First-principles data

[r²SCAN+U] orthorhombic Y2CrSbO7 [Imma] (remark: without scattering by spins): lattice thermal conductivity along the a axis at 300 K from the Boltzmann transport equation with r2SCAN+U = 3.47 W/mK, b-axis lattice thermal conductivity κl at T = 300 K from Boltzmann transport theory at the r²SCAN+U level = 4.27 W/mK, κph ∥ c (300 K, BTE, r2SCAN with Hubbard U) = 3.24 W/mK, lattice thermal conductivity along the most conductive direction at 300 K (BTE, r2SCAN+U) = 4.27 W/mK, orientation-averaged κph at 300 K with all elements monoisotopic (Boltzmann transport, r2SCAN with a Hubbard U correction) = 3.66 W/mK
[DFT (r2SCAN)] hexagonal Ti2ZnB2 [P-6m2]: atomic volume = 11.9 A^3/atom